First-principles data

LAK with a full core hole on r2SCAN geometries run on amorphous Ga-Zn-O with Ga:Zn = 1:2, O atom (neighbours Ga at 1.85 Å (which has 4 O), Zn at 1.92 Å (4 O), Zn at 1.94 Å (4 O)), pristine structure from quench run 1, 1 eV line broadening, absolute energy scale set by the measured peak of ZnO (remark: such values missed their lab check; a learned potential made the glass) finished: photon energy of the 5th of 5 absorption maxima at the oxygen K edge = 546.0 eV
r2SCAN with half a core hole run on a-In–Ga–Zn–O with cation ratio In:Ga:Zn = 1:3:6, O atom (neighbours Zn at 1.89 Å (which has 4 O), Zn at 1.90 Å (4 O), Zn at 2.05 Å (4 O), Zn at 2.05 Å (4 O)), pristine structure from quench run 7, 1 eV line broadening, absolute energy scale set by the measured peak of ZnO (remark: such values missed their lab check; a learned potential made the glass) finished: photon energy of the 5th of 5 absorption maxima at the oxygen K edge = 545.1 eV
LAK with a full core hole on r2SCAN geometries run on amorphous In-Ga oxide (In:Ga = 2:1), O atom (neighbours Ga at 1.88 Å (which has 4 O), In at 2.09 Å (5 O), In at 2.13 Å (5 O); 2.59 Å from the defect) at an O vacancy (charge +2; the missing O was bonded to 4 In; nearest metals In at 2.1 Å, In at 2.2 Å, In at 2.4 Å, In at 2.7 Å and In at 3.2 Å), 1 eV broadening, energy scale calibrated to ZnO's measured peak (remark: such values missed their lab check; a learned potential made the glass) finished: photon energy of the 5th of 5 absorption maxima at the oxygen K edge = 545.0 eV
r2SCAN with a full core hole run on a-In–Ga–Zn–O with cation ratio In:Ga:Zn = 2:1:3, O atom (neighbours In at 2.15 Å (which has 6 O), In at 2.18 Å (6 O), In at 2.22 Å (6 O), In at 2.28 Å (5 O)), pristine structure from quench run 3, 1 eV line broadening, absolute energy scale set by the measured peak of ZnO (remark: such values missed their lab check; a learned potential made the glass) finished: photon energy of the 5th of 5 absorption maxima at the oxygen K edge = 544.4 eV
r2SCAN with a full core hole run on low-density amorphous structure of InGaZnO4 at 5.53 grams per cubic centimetre, O atom (neighbours Zn at 1.91 Å (which has 5 O), Zn at 1.95 Å (5 O), In at 2.19 Å (6 O), In at 2.49 Å (5 O)), pristine structure from quench run 7, 1 eV line broadening, absolute energy scale set by the measured peak of ZnO (remark: such values missed their lab check; a learned potential made the glass) finished: photon energy of the 5th of 5 absorption maxima at the oxygen K edge = 544.8 eV
r2SCAN with a full core hole run on amorphous In-Ga oxide (In:Ga = 1:1), O atom (neighbours Ga at 1.87 Å (which has 4 O), Ga at 1.99 Å (5 O), In at 2.06 Å (4 O); 3.91 Å from the defect) at an O vacancy (charge 0; the missing O was bonded to 3 Ga; nearest metals Ga at 1.4 Å, Ga at 1.9 Å, Ga at 2.3 Å, In at 3.4 Å and Ga at 3.7 Å), 1 eV broadening, energy scale calibrated to ZnO's measured peak (remark: such values missed their lab check; a learned potential made the glass) finished: photon energy of the 5th of 5 absorption maxima at the oxygen K edge = 544.4 eV
r2SCAN with half a core hole run on a-In–Ga–Zn–O with cation ratio In:Ga:Zn = 2:1:2, O atom (neighbours Zn at 1.99 Å (which has 4 O), In at 2.06 Å (5 O), In at 2.14 Å (6 O)), pristine structure from quench run 4, 1 eV line broadening, absolute energy scale set by the measured peak of ZnO (remark: such values missed their lab check; a learned potential made the glass) finished: photon energy of the 5th of 5 absorption maxima at the oxygen K edge = 542.4 eV
LAK with a full core hole on r2SCAN geometries run on amorphous In-Ga-Zn oxide (In:Ga:Zn = 5:1:6), O atom (neighbours Zn at 1.88 Å (which has 3 O), In at 2.06 Å (4 O), In at 2.12 Å (5 O); 2.43 Å from the defect) at an O vacancy (charge +2; the missing O was bonded to 3 In and 1 Ga; nearest metals In at 2.4 Å, In at 2.5 Å, Ga at 2.6 Å, In at 2.8 Å and Zn at 3.4 Å), 1 eV broadening, energy scale calibrated to ZnO's measured peak (remark: such values missed their lab check; a learned potential made the glass) finished: photon energy of the 5th of 5 absorption maxima at the oxygen K edge = 546.6 eV